DFT results

With r²SCAN, we obtain for CaScAu2Si2 (P-6m2) a PDOS(EF) of calcium 3d orbitals per eV per atom of Ca of 0.40, a PDOS(EF) of scandium 3d orbitals per eV per atom of Sc of 0.74, a PDOS(EF) of gold 5d orbitals per eV per atom of Au of 0.065 and a PDOS(EF) of silicon 3p orbitals per eV per atom of Si of 0.33. With r²SCAN, we obtain for AlCuY2 (Fm-3m) a PDOS(EF) of yttrium 4d orbitals per eV per atom of Y of 0.96, a PDOS(EF) of copper 3d orbitals per eV per atom of Cu of 0.15 and a PDOS(EF) of aluminum 3p orbitals per eV per atom of Al of 0.26. With r²SCAN, we obtain for Al2GaCu (Cmcm) a PDOS(EF) of copper 3d orbitals per eV per atom of Cu of 0.097, a PDOS(EF) of gallium 4s orbitals per eV per atom of Ga of 0.15, a PDOS(EF) of gallium 4p orbitals per eV per atom of Ga of 0.32 and a PDOS(EF) of aluminum 3p orbitals per eV per atom of Al of 0.25. With r²SCAN, we obtain for Fe8ScY3 (R3m) a PDOS(EF) of yttrium 4d orbitals per eV per atom of Y of 0.72, a PDOS(EF) of scandium 3d orbitals per eV per atom of Sc of 0.94 and a PDOS(EF) of iron 3d orbitals per eV per atom of Fe of 0.86. Calculations on CoMn2V8 (C2/m) with r²SCAN yield a PDOS(EF) of vanadium 3d orbitals per eV per atom of V of 0.64, a PDOS(EF) of manganese 3d orbitals per eV per atom of Mn of 0.30 and a PDOS(EF) of cobalt 3d orbitals per eV per atom of Co of 0.51. Calculations on Ga4Ni3 (Ia-3d) with r²SCAN yield a PDOS(EF) of nickel 3d orbitals per eV per atom of Ni of 0.51, a PDOS(EF) of gallium 4s orbitals per eV per atom of Ga of 0.041 and a PDOS(EF) of gallium 4p orbitals per eV per atom of Ga of 0.24. Calculations on Zr2Pd2Sn (P4/mbm) with r²SCAN yield a PDOS(EF) of zirconium 4d orbitals per eV per atom of Zr of 0.79, a PDOS(EF) of palladium 4d orbitals per eV per atom of Pd of 0.16, a PDOS(EF) of tin 5s orbitals per eV per atom of Sn of 0.023 and a PDOS(EF) of tin 5p orbitals per eV per atom of Sn of 0.20. With r²SCAN, we obtain for AlCrVC (P-6m2) a PDOS(EF) of vanadium 3d orbitals per eV per atom of V of 0.78, a PDOS(EF) of chromium 3d orbitals per eV per atom of Cr of 0.77, a PDOS(EF) of aluminum 3p orbitals per eV per atom of Al of 0.072 and a PDOS(EF) of carbon 2p orbitals per eV per atom of C of 0.051. Calculations on Zr4NS (I41md) with r²SCAN yield a PDOS(EF) of zirconium 4d orbitals per eV per atom of Zr of 0.68, a PDOS(EF) of nitrogen 2p orbitals per eV per atom of N of 0.083 and a PDOS(EF) of sulfur 3p orbitals per eV per atom of S of 0.078. Calculations on PdRuZr6 (I4/mmm) with r²SCAN yield a PDOS(EF) of zirconium 4d orbitals per eV per atom of Zr of 0.98, a PDOS(EF) of ruthenium 4d orbitals per eV per atom of Ru of 0.58 and a PDOS(EF) of palladium 4d orbitals per eV per atom of Pd of 0.38. With r2SCAN+rVV10, we obtain for Ag3GeTe4 (I-42m) a PDOS(EF) of silver 4d orbitals per eV per atom of Ag of 0.27, a PDOS(EF) of germanium 4s orbitals per eV per atom of Ge of 0.012, a PDOS(EF) of germanium 4p orbitals per eV per atom of Ge of 0.046, a PDOS(EF) of tellurium 5s orbitals per eV per atom of Te of 0.005 and a PDOS(EF) of tellurium 5p orbitals per eV per atom of Te of 0.92. With r2SCAN+U, we obtain for MnAgO3 (P-1) a PDOS(EF) of silver 4d orbitals per eV per atom of Ag of 0.090, a PDOS(EF) of manganese 3d orbitals per eV per atom of Mn of 0.042 and a PDOS(EF) of oxygen 2p orbitals per eV per atom of O of 0.055. Calculations on Al4Co5Mn (P4/mmm) with r²SCAN yield a PDOS(EF) of manganese 3d orbitals per eV per atom of Mn of 0.40, a PDOS(EF) of cobalt 3d orbitals per eV per atom of Co of 0.31 and a PDOS(EF) of aluminum 3p orbitals per eV per atom of Al of 0.089. Calculations on CuPt4W (C2/m) with r²SCAN yield a PDOS(EF) of tungsten 5d orbitals per eV per atom of W of 0.82, a PDOS(EF) of platinum 5d orbitals per eV per atom of Pt of 0.41 and a PDOS(EF) of copper 3d orbitals per eV per atom of Cu of 0.18. Calculations on CuHf3Si3 (C2/m) with r²SCAN yield a PDOS(EF) of hafnium 5d orbitals per eV per atom of Hf of 0.55, a PDOS(EF) of copper 3d orbitals per eV per atom of Cu of 0.10 and a PDOS(EF) of silicon 3p orbitals per eV per atom of Si of 0.11. With r²SCAN, we obtain for In4AuCa (Cmcm) a PDOS(EF) of calcium 3d orbitals per eV per atom of Ca of 0.24, a PDOS(EF) of gold 5d orbitals per eV per atom of Au of 0.052, a PDOS(EF) of indium 5s orbitals per eV per atom of In of 0.074 and a PDOS(EF) of indium 5p orbitals per eV per atom of In of 0.22.